First-principles data

| Compound | Space group | System | Method | Remark | Result |
|---|---|---|---|---|---|
| interstitial H in a-InGaZnO4 cooled at a rate of 270 K ps⁻¹ | - | 168-atom sample no. 7, Fermi level at the conduction band minimum, against ½H2 | DD-PBE0 | a learned potential made the glass; not checked against measurements; includes a lasting rearrangement of the glass | formation energy at the most stable site (charge -1, as a hydroxyl beside two trapped electrons) -0.04 eV |
| amorphous phase of In-Ga-Zn-O with 1:4:1 cation stoichiometry | - | Ga atom (bonded to 4 O; 2.76 Å from the defect) at an O vacancy holding one H (charge -1; as H on metal; the missing O was bonded to 1 In, 1 Ga and 1 Zn; nearest metals Zn at 2.2 Å, Ga at 2.2 Å, In at 2.5 Å, Ga at 2.8 Å and Zn at 3.1 Å) | HSE06 on r2SCAN geometries | such values missed their lab check; a learned potential made the glass; it may ionize in a larger cell; metals trap two of the electrons, and in HSE06 such forms are almost never as stable as charge +1 | quadrupole coupling C_Q of ⁷¹Ga 17.5 MHz |
| BP (F-43m) at 3.12% Sn occupancy of the B site (1.3×10²¹ Sn atoms per cm³) | - | periodic array of neutral dopants, at the undoped r2SCAN lattice, no spin-orbit coupling | TASK on r2SCAN geometries | the same calculation in HSE06 missed its lab check | Fermi level above the valence band edge 1.599 eV; optical effective mass of the electrons 0.386 m_e; unscreened plasma energy 2.19 eV |
| amorphous HfO2 on single-layer MoS2 | - | Hf atom (bonded to 7 O at 2.06 to 2.27 Å; 3.0 Å from the defect's centre; 2.9 Å into the amorphous HfO2 from the interface) at interstitial H (charge +1; 5.4 Å into the amorphous HfO2 from the interface) in a stack | PBEsol ΔSCF on HSE06+D3(BJ) geometries | atoms' shifts narrowly missed their lab check; one small model of the interface; the frozen core made Hf's shifts 21% too large in test molecules | core-level Hf 4f binding-energy shift (relative to the mean line inside the amorphous HfO2 without the defect) 0.09 eV; initial-state part of the Hf 4f shift (relative to the mean line inside the amorphous HfO2 without the defect) 0.11 eV; final-state (screening) part of the Hf 4f shift (relative to the mean line inside the amorphous HfO2 without the defect) -0.02 eV |
| hydrogen-terminated 4H-SiC(0001) with one Si-H bond per top-layer Si atom | - | etch step (*C)3Si• + SF4(g) → (*C)3SiF + SF3(g) (the dangling bond taking F from SF4), 0.98 nm² cell | RPBE//r2SCAN+rVV10 | not checked against measurements; on the hexagonally stacked one of this polytype's two terraces | adsorption energy before reaction (negative if bound) 0.16 eV; reaction energy (from the separated reactants to the adsorbed products, before desorption) -2.32 eV |
| bare Co(0001) | - | C atom (in CH3; bonded to 3 H, and to 3 Co of the surface) of reacted AlHMe2 (split into CH3Al (on Co), H (on Co) and CH3 (on Co)), coverage 1.19 per nm² | r2SCAN ΔSCF on r2SCAN+rVV10 geometries | its lab check passed, but had no case like this; other products may be lower | core-level C 1s binding energy (from the Fermi level, calibrated to one measured line) 283.79 eV |
| MgSiO3 in non-crystalline form | - | reaction Mg-O + HCl → Mg-Cl + H-O of one molecule with one Mg-O bond, at one 1.91 Å bond picked for a low transition state, with the attacked Mg bonded to 5 O, and the leaving O to 1 Si and 2 Mg at angles of 88° and 170° to the bond | rev-vdW-DF2 on r2SCAN+rVV10 geometries | the same calculation in r2SCAN+rVV10 missed its lab check on reaction energies; a learned potential made the glass; other bonds change too; the search is unsure in glasses with a metal; the molecule falls apart with no barrier; the attacked bond doesn't fully break | reaction energy (from the free gas and the empty glass, negative if favourable) -1.24 eV |
| magnesium monoxide | - | substitutional palladium on the magnesium site (PdMg), charge -1, spin 1/2, about D4h symmetry, nucleus: O with 5 Mg at 1.99 to 2.12 Å and 1 Pd at 2.24 Å, 2.24 Å from the atom with the most spin, mean of 4 alike | r2SCAN on HSE06 geometries | - | quadrupole coupling eQVzz/h of ¹⁷O -1.31 MHz; net spin on the atom (in its Voronoi cell) 0.064 electrons |
| La2O3 (0001) facet (hexagonal phase, hydroxylated with OH, rearranged) with Br in place of OH at an areal density of 10.0 nm⁻² | - | 1.20 nm² cell | r2SCAN+rVV10 | a rebuilt layer, which a real surface needn't reach; from a provisional projection | mean ICOHP of the intact back bonds to O before the modification (lifted surface La bonded to 3 Br of the added atoms) -2.85 eV; mean ICOHP of the intact back bonds to O after the modification (lifted surface La bonded to 3 Br of the added atoms) -4.64 eV |
| clean (100) facet of TiC | - | ordered monolayer of the amine C4H11N (R-NH2 → RNH2*, R = butyl), 4.29 molecules per nm², 2 per cell | rev-vdW-DF2 | not checked against measurements | reaction energy per molecule (from the uncoated surface and the gas, negative if favourable) -1.09 eV; reaction energy per area (from the uncoated surface and the gas, negative if favourable) -4.7 eV/nm²; work function of the uncoated surface 4.69 eV |
| amorphous phase of In-Ga-Zn-O with 2:1:1 cation stoichiometry | - | In atom (neighbours O at 2.09, 2.12 and 2.17 Å; H at 1.91 Å; nearest metal Ga at 3.17 Å; 1.71 Å from the defect) with the most spin in its sphere at an O vacancy holding one H (charge 0; as H on metal; the missing O was bonded to 2 In and 1 Ga; nearest metals In at 1.7 Å, Ga at 2.0 Å, In at 2.2 Å, Zn at 3.8 Å and In at 3.9 Å) | r2SCAN | a learned potential made the glass; it may ionize in a larger cell; this form is never the stable one in HSE06 | net s spin on the atom (in its PAW sphere) 0.072 electrons; net p spin on the atom (in its PAW sphere) 0.049 electrons; net d spin on the atom (in its PAW sphere) 0.011 electrons |
| wolfram | Pm-3n, no. 223 | substitutional scandium (ScW), the lowest of the inequivalent sites | RPBE on r2SCAN geometries | not checked against measurements | solution energy (against bulk Sc) 0.67 eV |
| sandwich of non-crystalline Al2O3 between molybdenum (110) slabs enriched in oxygen by 6.2 atoms per nm² | - | O atom (bonded to 3 Al at 1.73 to 1.90 Å; bonded to the added Al; 2.8 Å into the amorphous Al2O3 from the electrode's outer plane) at Al on Mo's site (1.0 Å outside the electrode's outer plane) in a stack | LAK ΔSCF on r2SCAN geometries | atoms' shifts narrowly missed their lab check; one small model of the interface; the stack has a lower, rebuilt form | core-level O 1s binding-energy shift (relative to the same atom without the defect) 0.62 eV |
| zinc monoselenide | - | substitutional arsenic on the selenium site (AsSe), in its lowest form at each charge | r2SCAN | not checked against measurements | isotropic principal value of the elastic dipole (positive if it expands the crystal) (charge -1, Fermi level at the valence band top) -0.1 eV |
| gas-phase ligand exchange Hf(N(CH3)2)3Cp + SiH2Cl2 → Hf(N(CH3)2)2CpCl + SiH2ClN(CH3)2 | - | - | transition-state theory with Eckart tunneling on PW6B95-D3(BJ)//ωB97X-D3(BJ) | not checked against measurements; overstated, as the saddle lies below the reactants | log10 of the rate constant in cm³ molecule⁻¹ s⁻¹ (100 °C, high-pressure limit) -16.5; log10 of the rate constant in cm³ molecule⁻¹ s⁻¹ (200 °C, high-pressure limit) -16.8; log10 of the rate constant in cm³ molecule⁻¹ s⁻¹ (300 °C, high-pressure limit) -16.8; log10 of the rate constant in cm³ molecule⁻¹ s⁻¹ (400 °C, high-pressure limit) -16.9 |
| antiparallel bilayer of Sb2Te3 sliding from AbCaB CbAcB to AbCaB AcBaC stacking | - | sites lettered from the bottom, anions in capitals | optB86b-vdW | not checked against measurements; sensitive to the choice of valence shells | energy of a shear domain wall (Frenkel-Kontorova model) 0.931 eV/nm; energy of a tensile domain wall (Frenkel-Kontorova model) 1.532 eV/nm; width of a tensile domain wall (Frenkel-Kontorova model) 5.04 nm |
| the gas-phase dissociative ionization e⁻ + CrO2H(NMe2) → CrO2(NMe2)⁺ + H + 2 e⁻ | - | - | B2GP-PLYP-D3(BJ)//ωB97X-D3(BJ) | not checked against measurements; the double hybrid and the other functionals disagree | thermochemical threshold energy at 0 K 14.31 eV |
| gaseous InBr3(OMe2) | - | name: tribromo(dimethyl ether)indium | G0W0@ωB97X-D3(BJ)//ωB97X-D3(BJ) | - | binding energy of occupied level 1 (counted from the highest, with levels of like energy grouped) 10.5 eV |
| the reaction 5 Ti(CH3CH(CH3)O)4(g) + 6 Si2Cl6(g) → Ti5Si3(s) + 9 SiCl4(g) + 20 CH3C(CH3)O(g) + 10 H2(g) | - | - | rev-vdW-DF2 | this method missed its lab check, putting depositions too far uphill | electronic reaction energy 29.40 eV; reaction free energy with each gas at 1 bar (200 °C) 5.51 eV; reaction free energy with each gas at 1 bar (300 °C) 1.31 eV; reaction free energy with each gas at 1 bar (400 °C) -2.87 eV |
| In(CH3)Cl2 + HCl → InCl3 + CH4 (gas-phase protonolysis) | - | - | transition-state theory with Eckart tunneling on PBE0-D3(BJ)//ωB97X-D3(BJ) | the same calculation in ωB97M-V missed its lab check on rates | log10 of the rate constant in cm³ molecule⁻¹ s⁻¹ (100 °C, high-pressure limit) -19.7; log10 of the rate constant in cm³ molecule⁻¹ s⁻¹ (200 °C, high-pressure limit) -18.4; log10 of the rate constant in cm³ molecule⁻¹ s⁻¹ (300 °C, high-pressure limit) -17.5; log10 of the rate constant in cm³ molecule⁻¹ s⁻¹ (400 °C, high-pressure limit) -16.9 |
| ordered In0.25Al0.75As | P-43m, no. 215 | substitutional zinc on the aluminum site (ZnAl), an ordered alloy, with the pure elements as reservoirs | r2SCAN with HSE06 band edges | not checked against measurements | formation energy with Fermi level in mid gap 0.69 eV; most stable charge with Fermi level in mid gap -1 e |
| TS structure for the gas-phase reaction between HfI4 and Si(OH)(CH3)(OSiH3)2 forming Hf(OSi(CH3)(OSiH3)2)I3 with loss of HI | - | singlet path; second reactant: a molecular model of a silanol beside a methyl; surface modeled: a low-k organosilicate | ωB97X-D3(BJ) | another of the model's groups binds in the highest saddle, which may lie too low | Hf-O distance (additional bond between the two reactants) 2.31 Å; Hf-O Mayer bond order (additional bond between the two reactants) 0.32; total Hirshfeld charge on the first reactant's atoms 0.03 e |
| a-In-Ga-O (cation ratio In:Ga = 3:1) | - | In atom (neighbours O at 2.09, 2.16, 2.20, 2.27, 2.27 and 2.27 Å; nearest metal Ga at 3.25 Å; 5.6 Å from the defect) at an O vacancy holding one H (charge 0; as H on metal; the missing O was bonded to 2 In and 1 Ga; nearest metals In at 2.0 Å, Ga at 2.2 Å, Ga at 2.9 Å, In at 3.3 Å and In at 3.6 Å) | r2SCAN | not checked against measurements; a learned potential made the glass; it may ionize in a larger cell; this method's Ga and In couplings were 30 to 70% too small in two measured radicals; the isotropic part lacks core polarization; this form is never the stable one in HSE06 | isotropic ¹¹⁵In hyperfine coupling 176 MHz; principal ¹¹⁵In hyperfine value (smallest in size) 174 MHz; principal ¹¹⁵In hyperfine value (middle in size) 174 MHz; principal ¹¹⁵In hyperfine value (largest in size) 179 MHz |
| hydroxylated α-Al2O3(0001) slab carrying 15.3 bridging OH groups per square nanometer of surface | - | O atom (in C2H6AlO; bonded to C and Al; accepting an H bond from O) of the adsorbed product of the step O-AlMe2* + H2O2 → O-AlMe(OMe)* + H2O (earlier: AlMe3 monomer binds at O-H and loses Me as CH4), coverage 0.73 per nm² | HSE06 ΔSCF on r2SCAN+rVV10 geometries | its lab check passed, but had no case like this; the product may have lower forms | core-level O 1s binding energy (from the vacuum level of the adsorbate-free surface, calibrated to one measured line) 535.39 eV; core-level O 1s binding-energy shift (relative to the substrate's own line) 1.24 eV |